We ran r2SCAN+rVV10 on C12H16CdK2N12O16 (C2/m, monoclinic) and found that its mean electron mass is 3.40 electron masses.
We ran DFT-r2SCAN on TmNiSi2 (Cmcm, orthorhombic) and found that its unscreened plasma energy of free electrons is 4.90 eV, its least unscreened plasma energy over polarisations is 3.96 eV, its lowest plasmon is 17.53 eV, its sunlight absorbed by an opaque piece is 46 %, its daylight through a 10 nm film is 26 % and its width of hyperbolic range is 0.00 eV.
When C16H12O9 (P-1, triclinic) is calculated with r2SCAN+rVV10, the energy of formation is -0.53 eV per atom.
We ran r2SCAN+rVV10 on Sr2GeAsP (P21/m, monoclinic) and found that its energy of formation is -0.94 eV per atom.
When V4O5F7 (P1, triclinic) is calculated with r2SCAN+U, the energy above hull is 30 meV/atom and the density is 3.47 g/cm³.
When WFe2Ni (P4/mmm, tetragonal) is calculated with DFT-r2SCAN, the states at Fermi level with spin-orbit coupling is 0.47 per eV per atom and the cohesive energy with spin-orbit coupling is 5.14 eV/atom.
When MnFe2AuN (P4/mmm, tetragonal) is calculated with DFT-r2SCAN, the energy of formation is -0.22 eV per atom.
We ran DFT-r2SCAN on Cu2HfGa (P63/mmc, hexagonal) and found that its wavelength (dip in reflectance) is 700 nm and its reflectance (dip in reflectance) is 43 %.
We ran r2SCAN+rVV10 on HgI2Cl8 (C2/c) and found that its field gradient Vzz (I) is -180 ×10²¹ V/m², its field gradient's asymmetry (I) is 0.01, its quadrupole coupling size (I) is 2995 MHz and its highest NQR line (I) is 899 MHz.
We ran r2SCAN+U on Mo2(PO4)3 (P-1) and found that its energy above hull is 14 meV/atom and its density is 3.36 g/cm³.
When Mg4Ni2Ga3 (C2/m, monoclinic) is calculated with DFT-r2SCAN, the bulk modulus is 74 GPa.
When Y2CrTiO6 (P21/c, monoclinic) is calculated with r2SCAN+U, the bulk over shear modulus is 2.23, the longitudinal sound speed is 7.61 km/s, the transverse sound speed is 4.03 km/s, the mean sound speed is 4.51 km/s, the Debye temperature is 598 K and the minimum lattice thermal conductivity is 1.7 W/(m K).
We ran r2SCAN shifted to the HSE06 gap + spin-orbit coupling on RbTl(BH4)2 (R-3m, rhombohedral) and found that its onset of direct absorption at 1 per μm is 5.22 eV, its calculated onset above band gap is 0.04 eV, its onset of direct absorption at 10 per μm is 5.51 eV, its direct absorption at 589 nm is 0.00 per μm and its efficiency of an ideal solar cell 0.5 μm thick by direct absorption is 0.0 %.
We ran r2SCAN shifted to the HSE06 gap on TlAsClF3 (P-1, triclinic) and found that its onset of direct absorption at 1 per μm is 5.10 eV, its calculated onset above band gap is 0.23 eV, its onset of direct absorption at 10 per μm is 5.35 eV, its direct absorption at 589 nm is 0.00 per μm and its efficiency of an ideal solar cell 0.5 μm thick by direct absorption is 0.0 %.
We ran DFT-r2SCAN on Sc2CuSb4 (P-4m2) and found that its states at Fermi level with spin-orbit coupling is 0.38 per eV per atom.
We ran r2SCAN+U on RbCeCoF6 (Imma, orthorhombic) and found that its electrons per atom (filled shells, Co 3d) is 7.1, its band centre from the valence band top (filled shells, Co 3d) is -3.60 eV, its electrons per atom (filled shells, F 2p) is 5.6 and its band centre from the valence band top (filled shells, F 2p) is -5.21 eV.
When MoMnAlC (P-3m1, trigonal) is calculated with DFT-r2SCAN, the states at the Fermi level per eV per atom of its element (Mo 4d) is 0.62, the states at the Fermi level per eV per atom of its element (Mn 3d) is 0.54, the states at the Fermi level per eV per atom of its element (Al 3p) is 0.082 and the states at the Fermi level per eV per atom of its element (C 2p) is 0.071.
We ran DFT-r2SCAN on TaNiPdPt (I-4m2, tetragonal) and found that its states at the Fermi level per eV per atom of its element (Ta 5d) is 0.49, its states at the Fermi level per eV per atom of its element (Ni 3d) is 0.48, its states at the Fermi level per eV per atom of its element (Pd 4d) is 0.11 and its states at the Fermi level per eV per atom of its element (Pt 5d) is 0.13.
We ran r2SCAN+rVV10 on C9H13ClN2O2 (P-1, triclinic) and found that its electrons per atom (filled shells, C 2p) is 2.6, its band centre from the valence band top (filled shells, C 2p) is -5.43 eV, its electrons per atom (filled shells, H 1s) is 0.5, its band centre from the valence band top (filled shells, H 1s) is -7.01 eV, its electrons per atom (filled shells, O 2p) is 5.0 and its band centre from the valence band top (filled shells, O 2p) is -5.01 eV.
We ran DFT-r2SCAN on TlBa2YF8 (I-4m2, tetragonal) and found that its mean Bader charge (Tl) is 0.87 e, its mean Bader charge (Ba) is 1.72 e, its mean Bader charge (Y) is 2.43 e and its mean Bader charge (F) is -0.84 e.
We ran r2SCAN+U on O′3-type Na3Co2SbO6 and found that its hole mass (along a) is 7.8 m_e and its hole mass (along b) is 12 m_e.
When ScRhPo (F-43m, cubic) is calculated with DFT-r2SCAN, the calculated band gap with spin-orbit coupling is 0.00 eV.
When CaMg4Pd15 (P4/mmm, tetragonal) is calculated with DFT-r2SCAN, the energy of formation is -0.47 eV per atom.
When CaCd2P2 (P-3m1, trigonal) is calculated with DFT-r2SCAN, the electron mass (in the ab plane) is 0.15 m_e and the electron mass (along c) is 0.40 m_e.